## Ba3Ag2Sn2 [C2/m], (001) surface, 7.8 Å film
DFT-PBEsol results
surface energy: 0.64 J/m2